LAK on r²SCAN geometries run on amorphous-phase Ga2O3, O atom (neighbours Ga at 1.85 Å (which has 5 O), Ga at 1.87 Å (4 O), Ga at 1.91 Å (3 O); 5.02 Å from the defect) at an O vacancy holding one H (charge 0; as H on metal; the missing O was bonded to 3 Ga; nearest metals Ga at 1.9 Å, Ga at 2.1 Å, Ga at 2.1 Å, Ga at 3.1 Å and Ga at 3.6 Å) (remark: not checked against measurements; a learned potential made the glass; this form is never the stable one in HSE06) finished: ¹⁷O isotropic hyperfine coupling constant = -113 MHz, smallest-magnitude principal value of the ¹⁷O hyperfine tensor = -103 MHz, oxygen-17 principal hyperfine parameter A of intermediate magnitude = -104 MHz, principal ¹⁷O hyperfine coupling constant of largest magnitude = -133 MHz
r²SCAN run on non-crystalline Ga-Zn oxide of metal composition Ga:Zn = 1:1, O atom (neighbours Ga at 1.84 Å (which has 3 O), Ga at 1.84 Å (4 O), Zn at 2.03 Å (4 O); 3.35 Å from the defect) at an O vacancy holding one H (charge 0; as H on metal; the missing O was bonded to 3 Ga; nearest metals Ga at 1.6 Å, Ga at 2.0 Å, Ga at 2.1 Å, Zn at 3.2 Å and Zn at 3.3 Å) (remark: not checked against measurements; a learned potential made the glass; it may ionize in a larger cell; this form is never the stable one in HSE06) finished: ¹⁷O isotropic hyperfine coupling constant = -69.8 MHz, smallest-magnitude principal value of the ¹⁷O hyperfine tensor = -57.9 MHz, oxygen-17 principal hyperfine parameter A of intermediate magnitude = -58.2 MHz, principal ¹⁷O hyperfine coupling constant of largest magnitude = -93.1 MHz
HSE06 on r²SCAN geometries run on non-crystalline Ga-Zn oxide of metal composition Ga:Zn = 1:5, O atom (neighbours Ga at 1.91 Å (which has 3 O), Zn at 2.01 Å (4 O), Zn at 2.09 Å (4 O), Zn at 2.11 Å (4 O); 3.04 Å from the defect) at an O vacancy holding one H (charge 0; as H on metal; the missing O was bonded to 1 Ga and 2 Zn; nearest metals Ga at 1.6 Å, Zn at 1.9 Å, Zn at 1.9 Å, Zn at 2.9 Å and Ga at 3.2 Å) (remark: not checked against measurements; a learned potential made the glass; it may ionize in a larger cell; this form is never the stable one in HSE06) finished: ¹⁷O isotropic hyperfine coupling constant = -53.4 MHz, smallest-magnitude principal value of the ¹⁷O hyperfine tensor = -41.8 MHz, oxygen-17 principal hyperfine parameter A of intermediate magnitude = -42.3 MHz, principal ¹⁷O hyperfine coupling constant of largest magnitude = -76.1 MHz
HSE06 on r²SCAN geometries run on low-density amorphous structure of InGaZnO4 at 5.24 grams per cubic centimetre, O atom (neighbours Ga at 1.79 Å (which has 3 O), Zn at 2.03 Å (4 O), In at 2.14 Å (3 O); 2.65 Å from the defect) at an O vacancy holding one H (charge 0; as H on metal; the missing O was bonded to 2 Ga and 1 Zn; nearest metals Ga at 1.8 Å, Ga at 1.8 Å, In at 3.0 Å, Zn at 3.1 Å and Zn at 4.0 Å) (remark: not checked against measurements; a learned potential made the glass; this form is never the stable one in HSE06) finished: ¹⁷O isotropic hyperfine coupling constant = -47.5 MHz, smallest-magnitude principal value of the ¹⁷O hyperfine tensor = -36.5 MHz, oxygen-17 principal hyperfine parameter A of intermediate magnitude = -37.2 MHz, principal ¹⁷O hyperfine coupling constant of largest magnitude = -68.9 MHz
LAK on r²SCAN geometries run on non-crystalline Ga-Zn oxide of metal composition Ga:Zn = 1:2, O atom (neighbours Ga at 1.93 Å (which has 4 O), Ga at 1.93 Å (4 O), Zn at 2.08 Å (3 O), Zn at 2.23 Å (4 O); 4.88 Å from the defect) at an O vacancy holding one H (charge 0; as H on metal; the missing O was bonded to 1 Ga and 3 Zn; nearest metals Ga at 1.7 Å, Zn at 2.0 Å, Zn at 2.8 Å, Zn at 3.1 Å and Ga at 3.5 Å) (remark: not checked against measurements; a learned potential made the glass; the structure isn't a minimum in HSE06; it may ionize in a larger cell; this form is never the stable one in HSE06) finished: ¹⁷O isotropic hyperfine coupling constant = -98.0 MHz, smallest-magnitude principal value of the ¹⁷O hyperfine tensor = -91.0 MHz, oxygen-17 principal hyperfine parameter A of intermediate magnitude = -91.0 MHz, principal ¹⁷O hyperfine coupling constant of largest magnitude = -111 MHz
HSE06 on r²SCAN geometries run on non-crystalline Ga-Zn oxide of metal composition Ga:Zn = 2:1, O atom (neighbours Ga at 1.90 Å (which has 4 O), Ga at 1.91 Å (5 O), Ga at 1.94 Å (3 O); 3.02 Å from the defect) at an O vacancy holding one H (charge 0; as H on metal; the missing O was bonded to 2 Ga and 2 Zn; nearest metals Zn at 1.9 Å, Ga at 2.0 Å, Zn at 2.4 Å, Ga at 2.4 Å and Zn at 3.4 Å) (remark: not checked against measurements; a learned potential made the glass; it may ionize in a larger cell; this form is never the stable one in HSE06) finished: ¹⁷O isotropic hyperfine coupling constant = -108 MHz, smallest-magnitude principal value of the ¹⁷O hyperfine tensor = -99.0 MHz, oxygen-17 principal hyperfine parameter A of intermediate magnitude = -100 MHz, principal ¹⁷O hyperfine coupling constant of largest magnitude = -125 MHz
r²SCAN run on non-crystalline In-Zn oxide of metal composition In:Zn = 1:3, O atom (neighbours Zn at 1.87 Å (which has 3 O), Zn at 1.94 Å (4 O), Zn at 2.03 Å (4 O), Zn at 2.04 Å (4 O); 2.04 Å from the defect) at an O vacancy holding one H (charge 0; as H on metal; the missing O was bonded to 4 Zn; nearest metals Zn at 1.9 Å, Zn at 2.1 Å, Zn at 2.1 Å, Zn at 2.7 Å and Zn at 3.3 Å) (remark: not checked against measurements; a learned potential made the glass; the structure isn't a minimum in HSE06; it may ionize in a larger cell; this form is never the stable one in HSE06) finished: ¹⁷O isotropic hyperfine coupling constant = -32.1 MHz, smallest-magnitude principal value of the ¹⁷O hyperfine tensor = -24.9 MHz, oxygen-17 principal hyperfine parameter A of intermediate magnitude = -25.1 MHz, principal ¹⁷O hyperfine coupling constant of largest magnitude = -46.5 MHz
r²SCAN run on non-crystalline In-Ga oxide of metal composition In:Ga = 1:1, O atom (neighbours Ga at 1.96 Å (which has 5 O), Ga at 1.99 Å (4 O), In at 2.31 Å (6 O), In at 2.41 Å (7 O); 2.33 Å from the defect) at an O vacancy with one H 3.1 Å away (charge 0; as H on metal; the missing O was bonded to 1 In and 2 Ga; the metals nearest to the vacant site are Ga at 1.9 Å, Ga at 2.2 Å, In at 2.2 Å, Ga at 2.6 Å and Ga at 3.5 Å) (remark: not checked against measurements; a learned potential made the glass; it may ionize in a larger cell; this form is never the stable one in HSE06) finished: ¹⁷O isotropic hyperfine coupling constant = -38.3 MHz, smallest-magnitude principal value of the ¹⁷O hyperfine tensor = -29.0 MHz, oxygen-17 principal hyperfine parameter A of intermediate magnitude = -29.2 MHz, principal ¹⁷O hyperfine coupling constant of largest magnitude = -56.8 MHz
LAK on r²SCAN geometries run on amorphous In-Ga-Zn-O (In:Ga:Zn = 1:3:6), O atom (neighbours Zn at 2.03 Å (which has 4 O), Zn at 2.03 Å (4 O), In at 2.14 Å (5 O), In at 2.19 Å (4 O); 3.0 Å from the defect) at an O vacancy holding one H (charge 0; as H on metal; the missing O was bonded to 3 In and 1 Zn; nearest metals Zn at 2.3 Å, In at 2.3 Å, In at 2.3 Å, In at 2.6 Å and In at 3.0 Å) (remark: not checked against measurements; a learned potential made the glass; it may ionize in a larger cell; this form is never the stable one in HSE06) finished: ¹⁷O isotropic hyperfine coupling constant = -181 MHz, smallest-magnitude principal value of the ¹⁷O hyperfine tensor = -172 MHz, oxygen-17 principal hyperfine parameter A of intermediate magnitude = -172 MHz, principal ¹⁷O hyperfine coupling constant of largest magnitude = -199 MHz
LAK on r²SCAN geometries run on amorphous In-Ga-Zn oxide (In:Ga:Zn = 2:1:2), O atom (neighbours Zn at 1.95 Å (which has 5 O), In at 2.04 Å (5 O), In at 2.10 Å (4 O); 2.86 Å from the defect) at an O vacancy holding one H (charge 0; as H on metal; the missing O was bonded to 2 In and 1 Zn; nearest metals Zn at 1.8 Å, In at 2.2 Å, In at 2.3 Å, Zn at 2.9 Å and Ga at 3.5 Å) (remark: not checked against measurements; a learned potential made the glass; it may ionize in a larger cell; this form is never the stable one in HSE06) finished: ¹⁷O isotropic hyperfine coupling constant = -68.7 MHz, smallest-magnitude principal value of the ¹⁷O hyperfine tensor = -54.6 MHz, oxygen-17 principal hyperfine parameter A of intermediate magnitude = -55.2 MHz, principal ¹⁷O hyperfine coupling constant of largest magnitude = -96.2 MHz
HSE06 on r²SCAN geometries run on amorphous In-Ga-Zn-O (In:Ga:Zn = 10:1:1), O atom (neighbours In at 2.16 Å (which has 4 O), In at 2.31 Å (6 O), In at 2.33 Å (5 O), In at 2.59 Å (5 O), In at 2.62 Å (5 O); 2.99 Å from the defect) at an O vacancy (charge +1; the missing O was bonded to 3 In; nearest metals In at 2.2 Å, In at 2.3 Å, In at 2.8 Å, Zn at 3.6 Å and In at 3.7 Å) (remark: not checked against measurements; a learned potential made the glass; it may ionize in a larger cell; this form is never the stable one in HSE06) finished: ¹⁷O isotropic hyperfine coupling constant = -86.0 MHz, smallest-magnitude principal value of the ¹⁷O hyperfine tensor = -69.0 MHz, oxygen-17 principal hyperfine parameter A of intermediate magnitude = -71.0 MHz, principal ¹⁷O hyperfine coupling constant of largest magnitude = -120 MHz
r²SCAN run on amorphous In-Ga-Zn oxide (In:Ga:Zn = 1:4:1), O atom (neighbours Ga at 1.82 Å (which has 5 O), Zn at 1.90 Å (4 O), In at 2.12 Å (6 O); 4.23 Å from the defect) at an O vacancy holding one H (charge 0; as H on metal; the missing O was bonded to 3 Ga and 1 Zn; nearest metals Ga at 1.7 Å, Ga at 1.9 Å, Ga at 2.5 Å, Zn at 2.7 Å and Ga at 3.6 Å) (remark: not checked against measurements; a learned potential made the glass; it may ionize in a larger cell; this form is never the stable one in HSE06) finished: ¹⁷O isotropic hyperfine coupling constant = -82.0 MHz, smallest-magnitude principal value of the ¹⁷O hyperfine tensor = -73.0 MHz, oxygen-17 principal hyperfine parameter A of intermediate magnitude = -73.0 MHz, principal ¹⁷O hyperfine coupling constant of largest magnitude = -101 MHz
r²SCAN run on amorphous In-Ga-Zn oxide (In:Ga:Zn = 1:1:2), O atom (neighbours Zn at 1.90 Å (which has 4 O), Zn at 1.94 Å (4 O), Zn at 2.06 Å (4 O), In at 2.28 Å (4 O); 3.19 Å from the defect) at an O vacancy with one H 4.7 Å away (charge 0; as H on metal; the missing O was bonded to 1 In and 2 Zn; the metals nearest to the vacant site are In at 1.6 Å, Zn at 2.2 Å, Zn at 2.4 Å, Zn at 3.1 Å and Ga at 3.4 Å) (remark: not checked against measurements; a learned potential made the glass; it may ionize in a larger cell; this form is never the stable one in HSE06) finished: ¹⁷O isotropic hyperfine coupling constant = -61.5 MHz, smallest-magnitude principal value of the ¹⁷O hyperfine tensor = -46.3 MHz, oxygen-17 principal hyperfine parameter A of intermediate magnitude = -46.4 MHz, principal ¹⁷O hyperfine coupling constant of largest magnitude = -91.9 MHz
LAK on r²SCAN geometries run on amorphous In-Ga-Zn-O (In:Ga:Zn = 2:3:1), O atom (neighbours Ga at 1.87 Å (which has 4 O), In at 2.10 Å (4 O), In at 2.25 Å (6 O); 3.1 Å from the defect) at an O vacancy with one H 3.3 Å away (charge 0; as H on metal; the missing O was bonded to 2 In, 1 Ga and 1 Zn; the metals nearest to the vacant site are In at 1.9 Å, In at 2.0 Å, In at 2.6 Å, In at 2.8 Å and Ga at 3.4 Å) (remark: not checked against measurements; a learned potential made the glass; this form is never the stable one in HSE06) finished: ¹⁷O isotropic hyperfine coupling constant = -76.0 MHz, smallest-magnitude principal value of the ¹⁷O hyperfine tensor = -60.0 MHz, oxygen-17 principal hyperfine parameter A of intermediate magnitude = -60.0 MHz, principal ¹⁷O hyperfine coupling constant of largest magnitude = -108 MHz
LAK on r²SCAN geometries run on amorphous In-Ga-Zn-O (In:Ga:Zn = 4:1:1), O atom (neighbours In at 2.15 Å (which has 4 O), In at 2.22 Å (5 O), In at 2.27 Å (6 O), In at 2.31 Å (6 O); 2.85 Å from the defect) at an O vacancy with one H 2.9 Å away (charge 0; as H on metal; the missing O was bonded to 3 In and 1 Zn; the metals nearest to the vacant site are In at 2.1 Å, In at 2.2 Å, Zn at 2.3 Å, In at 2.3 Å and In at 3.6 Å) (remark: not checked against measurements; a learned potential made the glass; it may ionize in a larger cell; this form is never the stable one in HSE06) finished: ¹⁷O isotropic hyperfine coupling constant = -47.6 MHz, smallest-magnitude principal value of the ¹⁷O hyperfine tensor = -38.3 MHz, oxygen-17 principal hyperfine parameter A of intermediate magnitude = -38.6 MHz, principal ¹⁷O hyperfine coupling constant of largest magnitude = -65.7 MHz
r²SCAN run on non-crystalline In-Zn oxide of metal composition In:Zn = 1:2, O atom (neighbours Zn at 1.95 Å (which has 5 O), Zn at 1.97 Å (4 O), Zn at 2.00 Å (5 O), In at 2.14 Å (6 O); 3.02 Å from the defect) at an O vacancy with one H 2.7 Å away (charge 0; as H on metal; the missing O was bonded to 1 In and 3 Zn; the metals nearest to the vacant site are Zn at 1.8 Å, Zn at 1.9 Å, Zn at 1.9 Å, In at 2.6 Å and In at 2.9 Å) (remark: not checked against measurements; a learned potential made the glass; it may ionize in a larger cell; this form is never the stable one in HSE06) finished: ¹⁷O isotropic hyperfine coupling constant = -32.0 MHz, smallest-magnitude principal value of the ¹⁷O hyperfine tensor = -25.3 MHz, oxygen-17 principal hyperfine parameter A of intermediate magnitude = -25.4 MHz, principal ¹⁷O hyperfine coupling constant of largest magnitude = -45.4 MHz
r²SCAN run on amorphous In-Ga oxide (In:Ga = 1:2), O atom (neighbours Ga at 1.84 Å (which has 4 O), In at 2.10 Å (5 O), In at 2.12 Å (6 O); 3.93 Å from the defect) at an O vacancy holding one H (charge 0; as H on metal; the missing O was bonded to 1 In and 2 Ga; nearest metals Ga at 1.7 Å, Ga at 1.9 Å, Ga at 3.0 Å, Ga at 3.2 Å and In at 3.3 Å) (remark: not checked against measurements; a learned potential made the glass; it may ionize in a larger cell; this form is never the stable one in HSE06) finished: ¹⁷O isotropic hyperfine coupling constant = -55.0 MHz, smallest-magnitude principal value of the ¹⁷O hyperfine tensor = -47.1 MHz, oxygen-17 principal hyperfine parameter A of intermediate magnitude = -47.2 MHz, principal ¹⁷O hyperfine coupling constant of largest magnitude = -70.8 MHz
LAK on r²SCAN geometries run on amorphous In-Ga-Zn-O (In:Ga:Zn = 2:1:1), O atom (neighbours Zn at 1.97 Å (which has 4 O), In at 2.09 Å (5 O), In at 2.16 Å (4 O), In at 2.39 Å (6 O); 3.8 Å from the defect) at an O vacancy (charge +1; the missing O was bonded to 2 In, 1 Ga and 1 Zn; nearest metals Ga at 2.2 Å, Zn at 2.2 Å, In at 2.4 Å, In at 2.7 Å and In at 3.2 Å) (remark: not checked against measurements; a learned potential made the glass; this form is never the stable one in HSE06) finished: ¹⁷O isotropic hyperfine coupling constant = -107 MHz, smallest-magnitude principal value of the ¹⁷O hyperfine tensor = -87.0 MHz, oxygen-17 principal hyperfine parameter A of intermediate magnitude = -87.0 MHz, principal ¹⁷O hyperfine coupling constant of largest magnitude = -147 MHz